Computed values

RPBE on r2SCAN+rVV10 geometries run on single Ag atom on freestanding 1H-WSe2 monolayer with two adjacent Se vacancies in the top Se layer (remark: the same calculation in r2SCAN+rVV10 missed its lab check) finished: E_sheet + E_free atom − E_sheet+atom at the most stable site = 1.33 eV, transition-state energy relative to the isolated atom, for passage through the sheet = 3.01 eV, energy relative to an adatom on the pristine sheet at its deepest site = -1.26 eV, energy at the top of the pass-through path measured from the adatom state on the pristine monolayer = 3.07 eV
r2SCAN on HSE06 geometries run on α-GaN, interstitial Ni atom, charge +1, spin 1/2, about Cs symmetry, nucleus: Ga with 4 N at 1.94 to 1.95 Å, 3.92 Å from the atom with the most spin, mean of 2 alike finished: ⁶⁹Ga quadrupole coupling constant = 12.3 MHz, net unpaired spin inside the atomic Voronoi polyhedron = 0.010 electrons
PBEsol run on polar orthorhombic (Pca21) HfO2 with Mg on 3.12% of the cation sites and compensating vacancies on 1.56% of the O sites, epitaxial constraint: polar phase (001), biaxial strain 0%, orientation of lowest energy for this phase, 1 SQS, Hf31MgO63 (remark: not checked against measurements) finished: minimum pseudocubic lattice parameter = 5.015 Å, bpc (apc ≤ bpc ≤ cpc) = 5.053 Å, long-axis lattice parameter of the pseudocubic cell = 5.221 Å
r2SCAN ΔSCF run on low-density a-InGaZnO4 model with ρ = 5.24 g·cm⁻³, Ga atom (with a share of the trapped electrons; neighbours O at 1.85, 1.96 and 2.06 Å; nearest metal Zn at 2.41 Å; 1.71 Å from the defect) at an O vacancy (charge 0; the missing O was bonded to 2 Ga and 1 Zn; nearest metals Ga at 1.7 Å, Ga at 1.8 Å, Zn at 1.9 Å, Zn at 2.9 Å and Zn at 3.6 Å) (remark: not checked against measurements; a learned potential made the glass) finished: core-electron binding energy shift ΔCEBE of Ga 2p from the Ga mean in the defect-free film = -0.45 eV
rev-vdW-DF2 run on reaction Ru(PhEt)(chd)* + O* → Ru(cyclo[C(CHCH3)CHCHCHCHCH])(chd)* + OH* on Ru(0001) precovered with 5.0 O per nm², 1.59 nm² cell, PhEt: ethylbenzene, chd: 1,3-cyclohexadiene (remark: this method missed its lab check on clean surfaces' barriers) finished: energy barrier measured from the isolated adsorbed reactants = 1.48 eV
HSE06 run on an O vacancy in amorphous Ga-Zn oxide (Ga:Zn = 2:1), 168-atom sample no. 8, Fermi level at the conduction band minimum, against ½O2 (remark: a learned potential made the glass; not checked against measurements) finished: formation energy at the most stable site in charge state 0 = 2.57 eV
r2SCAN+rVV10//rev-vdW-DF2 run on the reaction CH2CCH2* → CH2CCH* + H* on Si-terminated MnP-type RhSi(011) (axes b < a < c) (remark: the same calculation in rev-vdW-DF2 missed its lab check) finished: transition-state energy relative to the adsorbed reactant = 1.08 eV, saddle-point energy with respect to the gaseous reactant = -0.99 eV
rev-vdW-DF2//r2SCAN+rVV10 run on Si(001) surface with a 2×1 surface unit cell and H termination, reaction H(g) + H* → H2(g) (abstraction by a radical) at a surface Si atom, A = 2.36 nm² per surface cell (remark: not checked against measurements) finished: net reaction energy including product desorption, from separated reactants to separated products = -1.28 eV, reaction energy from separated reactants to adsorbed products, before desorption = -1.32 eV, E_des (product) = 0.04 eV
r2SCAN run on Si segregant at the N-terminated Cu(111)/WC-type TaN(0001) coincidence interface, solute occupying the most compressed Cu site, one per 0.66 nm², surface cells matched 4:3, rotated by 30°, TaN strained -0.6% and -0.6% (remark: not checked against measurements; an idealized interface, with no sites tried inside the TaN) finished: energy of the segregated solute minus that of the solute on a substitutional site in bulk Cu = -0.50 eV
ωB97M-V//r2SCAN+rVV10 run on N2H4 on a fluorinated monoclinic HfO2(001) slab with 7.6 F in bridging sites per nm², undissociated, 0.95 molecules/nm² (remark: not checked against measurements; one of several forms of this termination; the surface is metastable, as it has a lower form) finished: adsorbate binding energy Eb (more negative = stronger binding) = -2.16 eV
HSE06 run on N on O's site in amorphous In-Ga-Zn oxide (In:Ga:Zn = 3:1:1), at an O site originally bonded to Zn at 1.91 Å, Zn at 1.94 Å, In at 2.10 Å (remark: a learned potential made the glass; not checked against measurements, and a related check on crystals missed; the RPA puts such levels lower in energy; one site in one model; may include the glass's own relaxation; includes a lasting rearrangement of the glass) finished: transition level (−1/+1) below Ec = 0.55 eV
PBE0-D3(BJ) on r2SCAN+rVV10 geometries run on amorphous sp² network of BN, one HCl molecule, most favorable site in one cell, center to nearest glass atom 2.97 Å before insertion, shortest contact after insertion 2.17 Å for H–N (remark: not checked against measurements; the glass is a bond-switching model; for the intact gas, which may also react with the glass) finished: insertion energy (from the gas phase, negative when bound) = -0.37 eV
transition-state theory on r2SCAN+rVV10 run on a-WO3 with 4.1 OH/nm² (W native oxide model), reaction O-H* + Ru(EtCp)2 → O-Ru(EtCp)* + EtCpH (Ru(EtCp)2 = bis(ethylcyclopentadienyl)ruthenium) at a full inhibitor layer of acetic acid (bound by AcOH + OH* → C2H3O2* + H2O; 3.4 per nm²), less one molecule per cell,, surface cell area 1.46 nm², p = 10 Pa (remark: not checked against measurements; from a constrained structure, not a true saddle; its electronic state is in doubt; one patch of a glass that a learned potential made; with estimated vibrations) finished: Arrhenius activation energy for reaction from the adsorbed state (250 °C) = 1.39 eV, log10 of the first-order pre-exponential factor for reaction of the adsorbed species in s⁻¹ at 250 °C = 13.2, log10(k/s⁻¹) from the adsorbed state at 250 °C = -0.2
r2SCAN run on F_O in amorphous Ga-Zn oxide (Ga:Zn = 5:1), charge -1, as a fluoride ion, with two electrons trapped near it, with F bonded to Ga at 1.90 Å, Ga at 2.12 Å (remark: a learned potential made the glass) finished: harmonic frequency of the defect's highest localized mode with the host clamped = 403 1/cm, q_Bader of that F = -0.79 e
optB88-vdW//rev-vdW-DF2 run on Mo(HBr)(NH)Br adsorbed on the Mo/N-terminated (001) surface of β-Mo2N (remark: the same calculation in rev-vdW-DF2 missed its lab check; the program warned about an electronic state) finished: formation energy (reference phases: Mo(s), HBr(g), NH3(g), H2(g)) = -2.37 eV
PBEsol on r2SCAN+rVV10 geometries run on the 180° domain wall on (10-10) in wurtzite Zn0.833Ca0.167O, the zigzag inversion boundary IDB*, one random arrangement of 216 sites (remark: not checked against measurements; the path didn't fully converge) finished: mean energy barrier for one-step propagation of a planar domain wall = 198 mJ/m²
RPA@PBEsol//r2SCAN+rVV10 run on HfCl4 adsorbed on AlN(0001) with NH2 on 3/4 of the top Al atoms and NH3 on the remaining 1/4, undissociated, 1.00 molecules/nm² (remark: not checked against measurements; the slab has an unscreened polarization field) finished: adsorbate binding energy Eb (more negative = stronger binding) = -1.42 eV
harmonic transition-state theory on optB88-vdW//rev-vdW-DF2 run on *CH3CH2C(O)CCCHCHCH + *O → *CH3CH2C(O)CCCHCHC + *OH on Mo(321) (remark: the same calculation in rev-vdW-DF2 missed its lab check on barriers) finished: log10 k_fwd (s⁻¹ per site, unit coverages) at 200 °C = -1.2, log10 k_fwd (s⁻¹ per site, unit coverages) at 300 °C = 1.3, log10 k_fwd (s⁻¹ per site, unit coverages) at 400 °C = 3.1, common logarithm of the rate constant of the back reaction in s⁻¹ per site, at 300 °C and unit coverages = 3.1
PBE0-D3(BJ) run on gas-phase reaction La(OiPr)3 + NH3 → La(NH2)(OiPr)2 + iPrOH finished: magnitude of the imaginary vibrational frequency at the first-order saddle point = 288 1/cm, d(N-H) of the breaking bond in the transition state = 1.497 Å, d(La-O) of the breaking bond in the transition state = 2.493 Å, TS O-H bond distance (bond being made) = 1.091 Å, TS La-N bond distance (bond being made) = 2.469 Å
r2SCAN + T-matrix and Boltzmann transport run on zinc-blende SiC, K replacing Si, charge state +1, 2 unpaired electrons, free-carrier scattering neglected, defect concentration 1 × 10²⁰ cm⁻³ (remark: this method missed its lab check on dopants that give free carriers; the defect's scattering is probably a little low; leaves out scattering by the defect's spin or reorientation; may not be converged in the phonon mesh) finished: lattice thermal conductivity κL at 300 K including only the force-constant perturbation of the defect = 211 W/mK
rev-vdW-DF2 on r2SCAN+rVV10 geometries run on single cadmium adatom on suspended monolayer WS2 (1H polytype) without defects (remark: not checked against measurements) finished: cross-layer diffusion barrier starting at the landing site = 8.95 eV
r2SCAN+rVV10 run on rutile TiO2 with 2 La for Ti and 2 F for O in 8 formula units, lowest arrangement found, stress-free, space group P1, the ideal rutile cell's axes a ≤ b (remark: not checked against measurements; the rutile cell is partly reconstructed; undoped rutile TiO2 comes out much too soft; includes local shifts around the defects) finished: site-averaged Ti polar displacement δa = 0.003 Å, polar displacement parallel to b averaged over titanium sites = 0.035 Å, mean Ti polar displacement along the c axis = 0.034 Å, polarization estimated from nominal ionic charges = 7.0 μC/cm²
HISS run on near-interface O vacancy in Al2O3/Si(001), Al2O3 on the top face of Si(001), site bonded to 3 Al in the amorphous Al2O3, 4.3 Å from interface 1 (remark: one site in one model; one charge is only metastable; includes a wider rearrangement of the stack; not converged with the cell's size; a lower structure may be missing; the same calculation in HSE06 missed its lab check) finished: (+2/0) charge transition level above the Si VBM = 1.80 eV
r2SCAN+rVV10 run on (Gd, F) co-doped anatase TiO2 (1 Gd_Ti + 1 F_O in 8 f.u.), lowest-energy arrangement identified, zero stress, space group Cm (No. 8) (remark: not checked against measurements; 4f levels left out) finished: O character of the VBM = 0.94, fraction of Ti character at the bottom of the conduction band = 0.98
HISS run on SiO2 on Si(001) under 1.5% biaxial compression, Si dangling bond (backed by three Si, a centre of the Pb family) near the interface, distance from interface 1 into the Si: 0.9 Å (remark: one site in one model; shallow levels aren't counted) finished: stable charge state at the Si VBM = 0.00 e, q at EF = E_CBM of Si = -1 e
ωB97M-V//ωB97X-D3(BJ) run on gas-phase fragmentation of SbFCl2⁺ to Cl⁺ and neutral SbFCl (remark: not checked against measurements) finished: dissociation energy at 0 K = 5.72 eV
PBEsol ΔSCF on r2SCAN+rVV10 geometries run on (111)-oriented CoSi2 with a bare surface ending in the atomic planes Si, Co, Si, C atom (bonded to 2 O and C, and to Si of the surface) of intact adsorbed CF3COOH, adsorbate coverage of 0.91 per nm² (remark: not checked against measurements; at best metastable, as a reacted form is lower) finished: C 1s core-electron binding energy shift (ΔCEBE) from C attached to 2 O and another C in an isolated CF3COOH molecule, with the adsorbate-free slab's work function added = -3.79 eV
rev-vdW-DF2 run on SiBr2(ads) on TiSi(210) (Si-term., b < c < a) (remark: this method missed its lab check) finished: adsorption energy ΔE_ads (exothermic negative) = -2.70 eV, formation energy referenced to gas-phase HBr, SiH4 and H2 = -2.92 eV
scalar-relativistic r2SCAN run on an isolated pair of neutral B and Br atoms, lowest electronic state found, spin-unrestricted finished: ⟨S²⟩(R = 0.9 Å) = 0.00, ⟨S²⟩(R = 1 Å) = 0.00, ⟨S²⟩(R = 1.1 Å) = 0.00, ⟨S²⟩(R = 1.2 Å) = 0.00, ⟨S²⟩(R = 1.3 Å) = 0.00, ⟨S²⟩(R = 1.4 Å) = 0.00
PBE0-D3(BJ)//ωB97X-D3(BJ) run on the gas-phase dissociative electron attachment e⁻ + SiH2Br → SiHBr⁻ + H (remark: not checked against measurements) finished: Eth (thermochemical, 0 K) = 1.15 eV
r2SCAN run on Ir (No. 225), substitutional Br finished: ΔV_rel, 216-site supercell = 5.6 Å^3, nearest defect atom–Ir distance = 2.56 Å, off-center displacement of the Br defect atom = 0.33 Å, Bader charge on the Br point-defect atom = 0.00 e
PBEsol ΔSCF on r2SCAN+rVV10 geometries run on bare W(110) surface, C atom (in C2H5Zn; bonded to 3 H and C) of reacted ZnEt2 (split into C2H5Zn (on W) and C2H5 (on W)), adsorbate coverage of 0.88 per nm² (remark: not checked against measurements; other products may be lower; a charge-transfer final state, so the main line may lie higher) finished: shift in carbon 1s binding energy from that of C bonded to 3 H and C in diethylzinc (DEZ) vapor, once the pre-adsorption surface work function is added = -1.19 eV